DFT results

## ZnHgCdTe3 (100) surface (Imm2), 6.7 Å thin film
HSE06@PBE results
electron affinity: 3.58 eV

## Na6Cl5Br (P2/m), neutral Na vacancy defect (VNa) (site 4 of 4), 24-atom supercell
RPBE results
net magnetic moment of the simulation cell (spin only): 1 μ_B
largest single-site spin moment (m_max): 0.160 μ_B